HSE gives a Ga vacancy in wurtzite GaN (space group No. 186) (charge -2, spin 1/2, about Cs symmetry, nucleus: Ga with 4 N at 1.85 to 1.98 Å, 3.86 Å from the atom with the most spin, mean of 2 alike) a quadrupole coupling eQVzz/h of ⁶⁹Ga of -30.5 MHz, a field-gradient asymmetry η of 0.19 and a net spin on the atom (in its Voronoi cell) of -0.001 electrons.

HSE06 on r2SCAN geometries predicts that a Zn atom (bonded to 4 O; to 3 O without the defect; 2.83 Å from the defect) at an O vacancy (charge +2; the missing O was bonded to 1 In, 1 Ga and 1 Zn; nearest metals Ga at 2.1 Å, In at 2.4 Å, Zn at 2.4 Å, Zn at 2.8 Å and In at 3.2 Å) in low-density amorphous InGaZnO4 (5.24 g/cm³) (remark: such values missed their lab check; a learned potential made the glass) has a quadrupole coupling C_Q of ⁶⁷Zn of -34.8 MHz.